Simulation summary

CoNi₃(110) surface [P4/mmm], 5.2 Å film / PBEsol+DMFT / largest paramagnetic-state d-shell local moment at long times: 1.699 μB / maximum instantaneous local moment of a d shell: 1.894 μB
V5S8 [C2/m], Cl substituting for V (site 3 of 3), 1 in 10 / PBEsol+DMFT / largest paramagnetic-state d-shell local moment at long times: 1.888 μB / maximum instantaneous local moment of a d shell: 2.385 μB
NNi₆Zn₂ [P4/mmm] / PBEsol+DMFT / largest paramagnetic-state d-shell local moment at long times: 0.221 μB / maximum instantaneous local moment of a d shell: 1.023 μB
MnGa₂O₄ (manganese gallate) [Fd3̄m] / PBEsol+DMFT (remark: not the ground state) / largest paramagnetic-state d-shell local moment at long times: 4.837 μB / maximum instantaneous local moment of a d shell: 4.854 μB
D03 Fe₃Ge, point defect Pt_Fe (next to 8 Fe), 16.7% Pt / PBEsol+DMFT / largest paramagnetic-state d-shell local moment at long times: 1.543 μB / maximum instantaneous local moment of a d shell: 2.223 μB
C₃CrTaZr [Imm2] / PBEsol+DMFT / largest paramagnetic-state d-shell local moment at long times: 1.831 μB / maximum instantaneous local moment of a d shell: 2.511 μB
BaMnO₆W [P312], point defect Baᵢ⁰, 27-atom cell / PBEsol+DMFT / largest paramagnetic-state d-shell local moment at long times: 4.781 μB / maximum instantaneous local moment of a d shell: 4.803 μB
Co2PtPd [P4/mmm], Li substituting for Pd, 25% Li / PBEsol+DMFT / largest paramagnetic-state d-shell local moment at long times: 1.812 μB / maximum instantaneous local moment of a d shell: 1.942 μB